Calculated properties

Q: What does r2SCAN+U give for Ba3Ta2MoO9 [P-3m1]?
A: The O c-axis RMS displacement at 298 K is 0.079 Å and the O RMS displacement ⊥ c at 298 K is 0.079 Å.

Task: estimate the r²SCAN result for PbB2O3F2 [P31m, no. 157].
Answer: Pb c-axis RMS displacement at 298 K 0.088 Å, Pb RMS displacement ⊥ c at 298 K 0.089 Å, B c-axis RMS displacement at 298 K 0.083 Å, B RMS displacement ⊥ c at 298 K 0.066 Å, O c-axis RMS displacement at 298 K 0.098 Å and O RMS displacement ⊥ c at 298 K 0.069 Å

Q: What does r2SCAN+U give for TaVO4 [P21/c, no. 14]?
A: The root-mean-square displacement of tantalum atoms along a at 298 K is 0.061 Å, the rms displacement of Ta along the b axis at 298 K is 0.061 Å, the Ta c-axis RMS displacement at 298 K is 0.061 Å, the root-mean-square displacement of vanadium atoms along a at 298 K is 0.059 Å, the rms displacement of V along the b axis at 298 K is 0.064 Å and the V c-axis RMS displacement at 298 K is 0.064 Å.

Q: What does r2SCAN+rVV10 give for hexagonal lanthanum chloride?
A: The La c-axis RMS displacement at 298 K is 0.087 Å, the La RMS displacement ⊥ c at 298 K is 0.101 Å, the Cl c-axis RMS displacement at 298 K is 0.108 Å and the Cl RMS displacement ⊥ c at 298 K is 0.111 Å.

Q: What does r2SCAN+rVV10 give for Rb2CuTaSe4 [Fddd, no. 70]?
A: The root-mean-square displacement of rubidium atoms along a at 298 K is 0.159 Å, the rms displacement of Rb along the b axis at 298 K is 0.162 Å, the Rb c-axis RMS displacement at 298 K is 0.163 Å, the root-mean-square displacement of copper atoms along a at 298 K is 0.108 Å, the rms displacement of Cu along the b axis at 298 K is 0.159 Å and the Cu c-axis RMS displacement at 298 K is 0.166 Å.

Q: What does r²SCAN give for Ba5V3O12Cl [P63/m]?
A: The Ba c-axis RMS displacement at 298 K is 0.087 Å, the Ba RMS displacement ⊥ c at 298 K is 0.100 Å, the V c-axis RMS displacement at 298 K is 0.082 Å, the V RMS displacement ⊥ c at 298 K is 0.083 Å, the O c-axis RMS displacement at 298 K is 0.113 Å and the O RMS displacement ⊥ c at 298 K is 0.122 Å.

Q: What does r²SCAN give for η-uranium trioxide?
A: The root-mean-square displacement of uranium atoms along a at 298 K is 0.061 Å, the rms displacement of U along the b axis at 298 K is 0.063 Å, the U c-axis RMS displacement at 298 K is 0.069 Å, the root-mean-square displacement of oxygen atoms along a at 298 K is 0.097 Å, the rms displacement of O along the b axis at 298 K is 0.096 Å and the O c-axis RMS displacement at 298 K is 0.094 Å.

Task: estimate the r²SCAN result for InAlWO6 [P-31c, no. 163].
Answer: In c-axis RMS displacement at 298 K 0.061 Å, In RMS displacement ⊥ c at 298 K 0.067 Å, Al c-axis RMS displacement at 298 K 0.074 Å, Al RMS displacement ⊥ c at 298 K 0.060 Å, W c-axis RMS displacement at 298 K 0.063 Å and W RMS displacement ⊥ c at 298 K 0.053 Å

Q: What does r2SCAN+rVV10 give for Cu2HgSiTe2Se2 [C2]?
A: The root-mean-square displacement of selenium atoms along a at 298 K is 0.103 Å, the rms displacement of Se along the b axis at 298 K is 0.110 Å and the Se c-axis RMS displacement at 298 K is 0.107 Å.

Q: What does r2SCAN+rVV10 give for RbCeS2 [R-3m]?
A: The Rb c-axis RMS displacement at 298 K is 0.112 Å, the Rb RMS displacement ⊥ c at 298 K is 0.132 Å, the Ce c-axis RMS displacement at 298 K is 0.100 Å, the Ce RMS displacement ⊥ c at 298 K is 0.080 Å, the S c-axis RMS displacement at 298 K is 0.101 Å and the S RMS displacement ⊥ c at 298 K is 0.095 Å.

Q: What does r²SCAN give for CeHf7O16 [P-1]?
A: The root-mean-square displacement of cerium atoms along a at 298 K is 0.055 Å, the rms displacement of Ce along the b axis at 298 K is 0.054 Å, the Ce c-axis RMS displacement at 298 K is 0.060 Å, the root-mean-square displacement of hafnium atoms along a at 298 K is 0.054 Å, the rms displacement of Hf along the b axis at 298 K is 0.055 Å and the Hf c-axis RMS displacement at 298 K is 0.054 Å.

Task: estimate the r²SCAN result for Ag6TeO6 [R-3].
Answer: Ag c-axis RMS displacement at 298 K 0.153 Å, Ag RMS displacement ⊥ c at 298 K 0.170 Å, Te c-axis RMS displacement at 298 K 0.110 Å, Te RMS displacement ⊥ c at 298 K 0.115 Å, O c-axis RMS displacement at 298 K 0.130 Å and O RMS displacement ⊥ c at 298 K 0.137 Å